Simulation summary

According to PET-MAD-S 1.6+D3(BJ) (machine-learned potential), FrAuS [Cmcm] (remark: doubtful: it relaxed to a cell whose proportions differ from the given one's by over 8%) has a lowest optical-branch frequency at the BZ center (negative for an imaginary mode) of 23.78 cm⁻¹.
According to DFT (PBEsol), CdLa2VO6 [R-3] has a lowest optical-branch frequency at the BZ center (negative for an imaginary mode) of 76.08 cm⁻¹.
At the DFT (r2SCAN) level, Al2B2N2SbAs [Cm] (at the lattice parameters of Ga2B2N2SbAs) shows a lowest optical-branch frequency at the BZ center (negative for an imaginary mode) of 97.80 cm⁻¹.
According to DFT (r2SCAN), epsilon-Cu3Sn [Pmmn] (-2.4% equibiaxial strain in (010)) has a lowest optical-branch frequency at the BZ center (negative for an imaginary mode) of 98.12 cm⁻¹.